hydrogenated amorphous SiCN with 39 atomic percent hydrogen (simulated as Si₃₆N₂₂C₂₈H₅₄), reaction Si-CH3 + HBr → Si-Br + CH4 of one molecule with one Si-CH3 bond, for one 1.87 Å Si–C bond selected for low transition-state energy, attacked Si coordinated by 1 N and 3 C, leaving C by 3 H and 1 Si, at 111°, 111° and 112° to the breaking bond | r²SCAN+rVV10 (remark: barely checked against measurements; the glass is a bond-switching model; probably about 0.2 eV too low, to judge by coupled cluster on molecules; the highest of 2 saddles; a higher saddle may lie on the way) | E_TS (vs. free gas + empty glass) 0.42 eV | barrier to reaction from the molecule's energetically most favourable state beside the bond 0.68 eV
an adlayer of (CH3)3CN on Si-terminated Mo5Si3(110), 1.01 nm² cell | r²SCAN+rVV10//rev-vdW-DF2 (remark: not checked against measurements) | mean formation energy per adsorbate at 1.0 per nm², referenced to CH₄(g), NH₃(g) and H₂(g) 1.79 eV | mean formation energy per adsorbate at 2.0 per nm², referenced to CH₄(g), NH₃(g) and H₂(g) 1.79 eV | mean formation energy per adsorbate at 3.0 per nm², referenced to CH₄(g), NH₃(g) and H₂(g) 2.11 eV | mean formation energy per adsorbate at 4.0 per nm², referenced to CH₄(g), NH₃(g) and H₂(g) 2.33 eV
hexagonal Zr₅Sn₃N [P6₃/mcm, No. 193], crystal structure from r2SCAN | LAK + Boltzmann transport with a constant mean free path (remark: the same calculation in r2SCAN missed its lab check) | low-field ordinary Hall constant at 295 K for a field applied along the a direction (positive if hole-like) 4.20 ×10⁻¹⁰ m³/C | ordinary part of the weak-field Hall coefficient at 295 K for H//c (R_H < 0 if electron-like) 12.1 ×10⁻¹⁰ m³/C | direction-averaged ordinary low-field Hall coefficient R_H at 295 K (negative for electrons) 6.85 ×10⁻¹⁰ m³/C
scission of surface-bound RuH₂(PF₃)₂ into surface-bound RuH₂(PF₃) and PF₃ on Ru(0001) | rev-vdW-DF2 (remark: an earlier saddle may be higher) | d_TS(Ru-P), breaking bond 3.30 angstrom | transition-state imaginary-mode wavenumber with immobile slab atoms, sign dropped 26 cm-1 | net QTAIM charge on the adsorbate in the transition state -0.36 e | zero-point energy correction to the forward activation energy -0.03 eV
the aqueous cleavage of the Si-O bond of Si(OH)2F-OSi(OH)3 (a cluster model of SiO2) by water (helped by acetic acid), 3 further explicit waters, etchant at 1 mol/L, associative path | ωB97M-V/C-PCM//B3LYP-D4 (remark: this method missed its lab check) | Gibbs free energy of the reactant complex relative to the separated reactants at 25 °C 6.0 kJ mol⁻¹ | free energy of the Si–O bond-forming transition state TS1 relative to the isolated reactants at 25 °C 37.0 kJ mol⁻¹ | relative Gibbs energy of intermediate 1 (adduct, 25 °C, separated reactants = 0) 35.8 kJ mol⁻¹ | Gibbs free energy change from the isolated reactants to the second transition state (involving 2 H transfers) at 25 °C 59.8 kJ mol⁻¹ | Gibbs free energy of the second intermediate (adduct) relative to the separated reactants at 25 °C 45.3 kJ mol⁻¹ | TS3 free energy vs. free reactants (Si-O bond rupture, 25 °C) 58.7 kJ mol⁻¹
gas-phase dissociation MgCl(NHMe) → MgCl + NHMe | B2GP-PLYP-D3(BJ)//ωB97X-D3(BJ) (remark: not checked against measurements) | dissociation energy at 0 K 3.09 eV
corundum (Al₂O₃), As interstitial defect (Asᵢ), minimum-energy geometry along the jump path | r²SCAN (remark: not checked against measurements) | lowest principal value of the elastic dipole tensor for q = -1, E_F = E_VBM (positive = expansive) 21.0 eV | second-largest principal value of the elastic dipole tensor P_ij at q = -1 with the Fermi level at the valence band edge (positive sign for expansion) 52.0 eV | highest principal component of the elastic dipole tensor, P_max (charge state -1, Fermi level at the valence band maximum, positive for expansion of the host) 59.7 eV
dissociation of adsorbed CH₃CNCH₂ into adsorbed CH₂CNCH₂ and H on the Al/Rh-terminated RhAl(110) surface | harmonic transition-state theory on rev-vdW-DF2 (remark: this method missed its lab check on barriers) | base-10 logarithm of the forward reaction rate constant in s⁻¹ at 200 °C 7.6 | base-10 logarithm of the forward reaction rate constant in s⁻¹ at 300 °C 8.5 | base-10 logarithm of the forward reaction rate constant in s⁻¹ at 400 °C 9.1 | log10 of the reverse reaction rate per site in s⁻¹ at unit coverages and 300 °C 6.2
gas-phase dissociation WO2H(OiPr) → WO2H + OiPr | ωB97M-V//ωB97X-D3(BJ) (remark: not checked against measurements) | dissociation energy at 0 K 5.11 eV
zinc-blende GaAs [F-43m], Co on Ga's site, charge -1, 3 unpaired electrons, no free-carrier scattering, 1e20 defects/cm³ | PBEsol (partly with r²SCAN force constants) + T-matrix and Boltzmann transport (remark: the same calculation in r2SCAN missed its lab check on dopants that give free carriers; the defect's scattering is probably a little low; leaves out scattering by the defect's spin or reorientation; the change in the bonds probably reaches beyond the atoms calculated) | average phonon-defect scattering rate at 0.5 THz 0.0095 ns⁻¹ | average phonon-defect scattering rate at 1 THz 0.20 ns⁻¹ | average phonon-defect scattering rate at 1.5 THz 1.8 ns⁻¹ | average phonon-defect scattering rate at 2 THz 11 ns⁻¹ | average phonon-defect scattering rate at 3 THz 10 ns⁻¹ | average phonon-defect scattering rate at 4 THz 2.3 ns⁻¹
the reaction BH2OH* → BH2* + OH* on W(110) | harmonic transition-state theory on r²SCAN+rVV10//rev-vdW-DF2 (remark: the same calculation in rev-vdW-DF2 missed its lab check on barriers) | base-10 logarithm of the forward reaction rate constant in s⁻¹ at 200 °C 6.2 | base-10 logarithm of the forward reaction rate constant in s⁻¹ at 300 °C 7.5 | base-10 logarithm of the forward reaction rate constant in s⁻¹ at 400 °C 8.4 | log10 of the reverse reaction rate per site in s⁻¹ at unit coverages and 300 °C 3.2 | log10 of the reaction probability per incident gas molecule at 300 °C 0.0
low-density a-InGaZnO₄ (ρ = 4.75 g/cm³), O atom (bonded to 2 In and 1 Zn; 3.36 Å from the defect) at an O vacancy (charge 0; the missing O was bonded to 2 In and 1 Ga; nearest metals In at 1.7 Å, Ga at 1.7 Å, In at 1.8 Å, Zn at 3.4 Å and In at 3.8 Å) | HSE06 on r²SCAN geometries (remark: such values missed their lab check; a learned potential made the glass) | C_Q (e²qQ/h) of ¹⁷O 3.29 MHz
Ir(111) with one fcc-bound O atom per four top-layer Ir atoms (2×2 periodicity), C atom (in CH3Ga; bonded to 3 H and Ga) of reacted GaMe3 (split into CH3Ga (on Ir) and 2 × CH3 (on Ir)), surface coverage 0.98 nm⁻² | r²SCAN ΔSCF on r²SCAN+rVV10 geometries (remark: not checked against measurements; other products may be lower) | E_B(C 1s) + Φ(adsorbate-free surface) − E_B(C 1s, C bonded to 3 H and Ga in gas-phase GaMe3) -0.18 eV | initial-state part of the C 1s shift (relative to C bonded to 3 H and Ga in gaseous GaMe3, after adding the adsorbate-free surface's work function) 1.87 eV | final-state (screening) part of the C 1s shift (relative to C bonded to 3 H and Ga in gaseous GaMe3, after adding the adsorbate-free surface's work function) -2.05 eV
amorphous In-Zn-O with In:Zn = 1:5, O atom (neighbours Zn at 1.93 Å (which has 4 O), Zn at 1.96 Å (4 O), Zn at 1.98 Å (4 O), Zn at 2.07 Å (4 O); 2.62 Å from the defect) at interstitial H (charge 0; as H on metal; nearest metals Zn at 1.7 Å, Zn at 1.8 Å, Zn at 2.1 Å, Zn at 3.0 Å and Zn at 3.1 Å) | HSE06 on r²SCAN geometries (remark: a learned potential made the glass; the structure isn't a minimum in HSE06; this form is never the stable one in HSE06) | s-orbital spin population in the atom's PAW sphere 0.003 electrons | atomic p spin population (PAW sphere) 0.090 electrons
gaseous SnCl2I2⁻, doublet, anion of: dichlorodiiodotin | ωB97X-D3(BJ) | Sn–Cl interatomic distance (central atom to ligand) 2.391 angstrom | Sn–I interatomic distance (central atom to ligand) 2.838 angstrom | angle subtended at Sn by two Cl atoms 99 degrees | θ_Cl-Sn-I 102 degrees | angle subtended at Sn by two I atoms 143 degrees
SF₆/a-SiO₂ (dried surface, strained exposed Si, 1.4 free OH nm⁻²), molecularly adsorbed at 0.69 per nm² | HSE06-D3//r²SCAN+rVV10 (remark: the same calculation in r2SCAN+rVV10 missed its lab check; one small patch, and a learned potential made the glass; the surface is metastable, as it has a lower form) | binding energy to the surface (negative if bound) -0.32 eV
N-for-O substitution with extra F near the interface of a-SiO₂ capping a-InGaZnO₄ (model 2), depth in a-InGaZnO₄ = 1.5 Å, relative to interface 1 | HSE (remark: one site in one model; an unsure charge correction; includes a wider rearrangement of the stack; its depth differs with its charge; not checked against measurements) | energy released on binding a free F atom, with the Fermi level at the valence-band maximum of amorphous InGaZnO₄ 3.68 eV
tetragonal GeSi₃ [P-4m2, No. 115], La-on-Si substitution (LaSi), chemically ordered alloy, 2g lattice site, coordination shell of 2 Si and 2 Ge with mean radius 2.38 Å | HSE (remark: a charge may not be stable; this method missed its lab check on levels) | no-phonon line energy for hole trapping by the defect in charge state -1 0.50 eV | relaxation energy for hole capture in charge state -1 0.14 eV | mean phonon energy ħω for hole capture at q = -1 22 meV | classical barrier height E_b for nonradiative h⁺ capture at q = -1 0.25 eV | peak emission energy E_em for hole capture at charge -1 (if radiative) 0.36 eV | full width at half maximum of the emission band at 300 K for hole capture at charge -1 0.20 eV
dissociation of adsorbed Al(CH₃)BrCl into adsorbed Al(CH₃)Cl and Br on the Al/Sc-terminated Al₃Sc(111) surface | harmonic transition-state theory on RPBE//rev-vdW-DF2 | base-10 logarithm of the forward reaction rate constant in s⁻¹ at 200 °C 11.1 | base-10 logarithm of the forward reaction rate constant in s⁻¹ at 300 °C 11.3 | base-10 logarithm of the forward reaction rate constant in s⁻¹ at 400 °C 11.4 | log10 of the reverse reaction rate per site in s⁻¹ at unit coverages and 300 °C 9.2 | log10 of the reaction probability per incident gas molecule at 300 °C 0.0
scandium-doped ZrO₂ in the polar Pca2_1 phase, Sc on 6.25% of cation sites with compensating V_O on 1.56% of O sites, lattice-matched to the polar phase's (111) plane under +2% biaxial strain, own minimum-energy orientation, cation disorder from a single Zr₃₀Sc₂O₆₃ SQS | r²SCAN (remark: not checked against measurements) | theoretical electronic band gap (counting any defect levels) 3.93 eV
gas-phase MoO₂F₂ + Si₂H₆ ligand-exchange product complex before dissociation into MoH(O)₂F and SiH₃SiH₂F, S = 0 | ωB97X-D3(BJ) | Mo–F separation for the bond that undergoes scission in the reaction 2.50 angstrom | Mo–F Mayer BO (bond cleaved in the reaction) 0.14 | Si–H separation for the bond that undergoes scission in the reaction 3.81 angstrom | Si–H Mayer BO (bond cleaved in the reaction) 0.00 | Mo–H distance (bond formed in the reaction) 1.70 angstrom | Mo-H MBO (bond formed on reaction) 0.95
gas-phase DEA reaction SiF₂(NiPr₂) + e⁻ → SiF(NiPr₂) + F⁻ | ωB97M-V//ωB97X-D3(BJ) (remark: not checked against measurements) | reaction threshold energy from thermochemistry at 0 K 1.01 eV
gaseous WF⁺, quintet, cation of: tungsten monofluoride | ωB97X-D3(BJ) | E_ZPE 0.049 eV | harmonic wave number ν̃_harm 785 cm-1
gas-phase reaction In(NEtMe)3 + NH3 → In(NH2)(NEtMe)2 + HNEtMe | r²SCAN-D4//PBE0-D3(BJ) (remark: not checked against measurements; the saddle lies below the separated products; the reactants first form a complex; the barrier from the reactants' complex may be much higher) | enthalpy of activation, ΔH‡, at T = 298 K for a single step, with separated reactants as the zero of enthalpy -42.9 kJ mol⁻¹
gaseous MnI(CO)2, name: dicarbonyliodomanganese | ωB97X-D3(BJ) | Mn-I internuclear distance 2.511 angstrom | Mn–C interatomic distance (central atom to ligand) 2.030 angstrom | angle subtended at Mn by two C atoms 100 degrees | θ_C-Mn-I 130 degrees
formation of AlBr* and N(CH₃)₂* from Al(N(CH₃)₂)Br* on the Al₃Ti(110) surface terminated by aluminum | r²SCAN+rVV10//rev-vdW-DF2 (remark: this method puts whole depositions too far uphill) | reaction energy with each species adsorbed separately 0.47 eV
hydroxylated monoclinic HfO2(-111), with 2.3 terminal OH and 2.3 bridging OH per nm², reaction O-H* + O-Hf(NMe2)3* → (O)2Hf(NMe2)2* + HNMe2 (later ligand exchange; following O-H* + Hf(NMe2)4 → O-Hf(NMe2)3* + HNMe2; the grafted Hf is bonded to two O of the surface), 1.31 nm² cell | r²SCAN+rVV10 (remark: this method missed its lab check on barriers) | activation energy barrier (E_a) 1.36 eV | ΔE‡_rev (adsorbed products) 0.71 eV | overall reaction barrier, maximum energy rise from any state to a subsequent state, including product desorption 1.82 eV
the gas-phase dissociative electron attachment e⁻ + HfEt(NMe2)2 → Hf(NMe2)2⁻ + C2H5 | PBE0-D3(BJ)//ωB97X-D3(BJ) (remark: not checked against measurements) | reaction threshold energy from thermochemistry at 0 K 2.70 eV
interstitial Ta in amorphous Ti₄₂Si₈N₅₀, largest interstitial voids as initial sites, relaxed, arithmetic mean over sites | r²SCAN (remark: a learned potential made the glass) | net Bader charge on Ta at the saddle point of the lowest-barrier jump 1.72 e | Bader volume of Ta at the saddle point of the lowest-barrier hop 14.2 Å^3 | magnetic moment of Ta at the saddle point of the jump with the lowest migration barrier 0.0 μB | first-neighbor distance of Ta at the saddle of the hop with the lowest activation energy 2.00 angstrom
ordinary bond between two Si atoms close to where nitrided SiO₂ meets the (001) face of silicon, 1.2 Å into the Si from interface 1, total charge 0, reaction: Si-Si + H2S → Si-SH + H-Si | r²SCAN (remark: one path at one site in one model; not checked against measurements) | E_a,fwd 1.86 eV | energy of the transition state relative to the final state 0.95 eV | total-energy change from initial to final state 0.90 eV
Ag_5 cluster on monolayer WS₂, lowest-energy structure found, unreacted with the surface | rev-vdW-DF2 (remark: the same calculation in r2SCAN+rVV10 missed its lab check; the program warned about an electronic state; a cluster changed between flat and heaped in this method; the flat form isn't level) | energy released per atom when isolated adatoms aggregate into the cluster (positive if exothermic) 0.97 eV | dissociation energy for loss of one atom as an isolated adatom 1.26 eV | per-atom energy with the bulk metal as zero 1.22 eV | mean adsorption energy per atom relative to free atoms (positive = exothermic) 1.55 eV | fragmentation energy, N → 3 + 2 atoms, both fragments adsorbed 1.40 eV
Al + Os system (two neutral atoms in free space), head-on approach along the lowest potential curve found, at the stated c.m. energy | scalar-relativistic ωB97M-V (remark: not checked against measurements; lacks spin-orbit coupling, which matters here) | closest-approach distance at 1 eV 1.774 angstrom | closest-approach distance at 3 eV 1.690 angstrom | closest-approach distance at 10 eV 1.518 angstrom | closest-approach distance at 30 eV 1.293 angstrom | closest-approach distance at 100 eV 1.024 angstrom